Q: What does vdW-DF3-opt1 give for SnPtS2SeTe (No. 1) (remark: doubtful: it includes the strain energy of another functional's geometry)?
A: The energy of mixing from Pt2S2SeTe and Sn2S2SeTe in the Pm structure is -9.422 meV/atom.

Q: What does LDA give for SnPt3S4Se2Te2 (No. 8) (remark: doubtful: it includes the strain energy of another functional's geometry)?
A: The energy of mixing from Pt2S2SeTe and Sn2S2SeTe in the Pm structure is -3.357 meV/atom.